compound  space group  system  theory  remark  result
RuAl  Pm-3m  free-standing 1.05 nm thick (110) film, 5 atomic layers, with 7.9 F atoms/nm² adsorbed in an ordered layer on the top face  PBEsol on rescaled r2SCAN geometries  this method missed its lab check on elements' work functions  average work function of the top and bottom surfaces 4.99 eV
Ir (iridium)  Fm-3m  unsupported 0.39-nm-thick nanosheet with (100) faces, made, 2-atomic-layer-thick film  r²SCAN  this method missed its lab check on elements' work functions; the relaxation wasn't fully converged; magnetic here, unlike the bulk, perhaps spuriously  electron work function 5.70 eV
Ru (elemental ruthenium)  P6_3/mmc  unsupported 1.07-nm-thick nanosheet with (0001) faces, made, slab of 5 atomic layers, ordered H adlayer (7.9 atoms/nm²) on the top surface  RPBE on rescaled r2SCAN geometries  this method missed its lab check on elements' work functions  average work function of the top and bottom surfaces 4.82 eV
pseudomorphic Ag overlayer on single-layer WS2  -  2-layer film  r2SCAN+rVV10  -  work function, φ 4.60 eV; shortest bond from the contact layer to a substrate S atom 2.63 angstrom; Bader charge per atom in the first layer 0.08 e; absolute Hirshfeld spin moment per atom of the top layer 0.00 μ_B; top-layer εd relative to EF -4.16 eV
Rh (metallic rhodium)  Fm-3m  unsupported 1.14-nm-thick nanosheet with (100) faces, made, slab of 6 atomic layers, ordered F adlayer (6.9 atoms/nm²) on the top surface  RPBE on rescaled r2SCAN geometries  this method missed its lab check on elements' work functions  average work function of the top and bottom surfaces 5.60 eV
CuAl2  I4/mcm  free-standing 1.35 nm diameter [001] nanowire, 48 atoms per repeat, as Al32Cu16  RPBE on rescaled r2SCAN geometries  this method missed its lab check on elements' work functions; partly reconstructed from the ideal cut  electron work function 4.11 eV
one cesium atom on a free-standing graphene sheet with a double-vacancy defect  -  adsorption minimum, periodically repeated 70-atom sheet  r2SCAN+rVV10  -  Φ (atom side) 3.16 eV
Nb (columbium)  Im-3m  unsupported 1.41-nm-thick nanosheet with (110) faces, made, 6-atomic-layer-thick film  r²SCAN  this method missed its lab check on elements' work functions  electron work function 4.57 eV
an adlayer of atomic P on Al/Ir-terminated IrAl(110)  -  1.02 nm² cell  rev-vdW-DF2  -  work function for an areal density of 1.0 adsorbates per nm² 5.16 eV; q_Bader per adsorbate (average, 1.0 nm⁻²) -0.07 e; work function for an areal density of 3.9 adsorbates per nm² 5.32 eV; q_Bader per adsorbate (average, 3.9 nm⁻²) -0.28 e; work function for an areal density of 5.9 adsorbates per nm² 5.33 eV; q_Bader per adsorbate (average, 5.9 nm⁻²) -0.25 e
Mo adatom layer on the Si-terminated (112) face of tetragonal-phase MoSi2  -  1.24 nm² of surface per periodic cell  rev-vdW-DF2  -  work function for an areal density of 6.5 adsorbates per nm² 4.11 eV; q_Bader per adsorbate (average, 6.5 nm⁻²) 0.08 e; work function for an areal density of 17.7 adsorbates per nm² 4.44 eV; q_Bader per adsorbate (average, 17.7 nm⁻²) 0.05 e; work function for an areal density of 19.4 adsorbates per nm² 4.26 eV; q_Bader per adsorbate (average, 19.4 nm⁻²) 0.04 e
Mo(110), with half a layer of O in threefold hollows (2×1), after adsorbing 14.3 F per nm²  -  1.12 nm² cell  rev-vdW-DF2//r2SCAN+rVV10  a rebuilt layer, which a real surface needn't reach; r2SCAN+rVV10 missed its lab check on level shifts  E_vac − EF 6.73 eV; work function shift with respect to the unmodified surface 1.40 eV
TiN (titanium(III) nitride)  Fm-3m  free-standing [111] NW (diameter 0.94 nm), 54 atoms/cell, cell formula Ti27N27  r²SCAN  this method missed its lab check on elements' work functions; magnetic here, unlike the bulk, perhaps spuriously  electron work function 3.43 eV